Task: estimate the LC-ωPBE-D3(BJ)/SMD//B3LYP-D4 result for the breaking of the Ga-As bond in a cluster model of GaAs, GaCl₂(H₂O)-AsH₂, on reaction with OH⁻ in the aqueous phase (3 extra explicit H2O, [etchant] = 1 M, hydrolysis pathway) (remark: this method missed its lab check; includes the metal's uptake of water; the metal may hold too few waters).
Answer: G_rel of the reactant complex (RC) at 25 °C, with the infinitely separated reactants set to zero -59.8 kJ/mol, Gibbs energy of the first transition state relative to the separated reactants (Ga-As breaks, 25 °C) 50.9 kJ/mol, Gibbs energy of the intermediate relative to the separated reactants (with the bond broken and no new group other than water on the metal, 25 °C) 22.2 kJ/mol and relative Gibbs energy of the post-reaction complex (25 °C, separated reactants as zero) -60.1 kJ/mol

Q: What does HSE06 at r2SCAN's lattice give for a Ga vacancy paired with H at an interstitial site (V_Ga–Hᵢ) in GaN (gallium mononitride) (charge -2, Cs symmetry, local vibrational mode: the highest of 4, mainly a stretch of N-H)?
A: The harmonic frequency is 3302 cm-1.

Q: What does DFT-r2SCAN give for an O atom (bonded to 1 In, 1 Ga and 2 Zn; 3.14 Å from the defect) at an O vacancy (charge +2; the missing O was bonded to 1 In and 3 Zn; nearest metals Zn at 2.0 Å, Zn at 2.1 Å, In at 2.3 Å, Zn at 2.6 Å and In at 3.2 Å) in amorphous InGaZnO4 (remark: not checked against measurements; a learned potential made the glass; without the cell's charged background, about 0.2 eV higher per unit of positive charge; with the core hole its sign may differ)?
A: The initial-state O 1s core-level binding energy shift relative to the O average in the defect-free film is 0.32 eV and the initial-state oxygen 1s core-electron binding energy minus that of the same atom without the defect is 0.31 eV.

Task: estimate the r2SCAN ΔSCF on r2SCAN+rVV10 geometries result for a Ti atom (in C6H18N3Ti; bonded to 3 N, and to 3 Cu of the surface) of the adsorbed product of the step Ti(NMe2)4 → Ti(NMe2)3* + NMe2* on pristine Cu(111) (adsorbed at an areal density of 1.14/nm²) (remark: not checked against measurements; the product may have lower forms; less sure for a transition metal in a compound).
Answer: core-level Ti 2p3/2 binding-energy shift (relative to Ti bonded to 4 N in gaseous Ti(NMe2)4, after adding the adsorbate-free surface's work function) -0.43 eV, initial-state part of the Ti 2p3/2 shift (relative to Ti bonded to 4 N in gaseous Ti(NMe2)4, after adding the adsorbate-free surface's work function) 2.05 eV and final-state (screening) part of the Ti 2p3/2 shift (relative to Ti bonded to 4 N in gaseous Ti(NMe2)4, after adding the adsorbate-free surface's work function) -2.48 eV

Q: What does RPBE give for fluorine incorporated interstitially at the coincidence phase boundary between (111)-oriented Al₃Sc and N-terminated, (111)-oriented TiN (1 solute per 0.87 nm², 1:4 surface unit cell match, twist angle 0°, TiN strain -3.4% and -3.4%) (remark: not checked against measurements; an idealized interface, with no sites tried inside the TiN)?
A: The lowest segregation energy relative to an interstitial site in bulk Al₃Sc (negative = favored) is -0.92 eV.

Q: What does DFT-HSE06 give for Sc substitutional at the W site of freestanding single-layer 2H-WS₂ (remark: a further charge may be stable)?
A: The preferred charge state when the Fermi level lies at the middle of the band gap is -1 e, the most positive thermodynamically stable charge is 0.00 e and the smallest stable q (signed) is -2 e.

Q: What does r2SCAN+rVV10 + transition-state theory with a kT/h prefactor give for a Si dangling bond (backed by two Si and one O) near the interface of HfO2/SiO2 on Si(001) (0.6 Å into the Si from interface 1, the upper (001) face of Si against SiO2, total charge 0, reaction: Si-H + H2O → Si-OH + H2) (remark: one path at one site in one model; not checked against measurements)?
A: The log₁₀ of the forward reaction rate (s⁻¹) including zero-point energy at 125 °C is -28.1 and the log₁₀ of the forward reaction rate (s⁻¹) including zero-point energy at 400 °C is -11.1.

Q: What does r2SCAN-D4//ωB97X-D3(BJ) give for the gas-phase ligand exchange MoO2F2 + SiH2Cl2 → MoO2ClF + SiH2ClF (remark: not checked against measurements)?
A: The H(TS) − H(separated reactants) at 298 K on the singlet (S = 0) surface is 45.3 kJ/mol.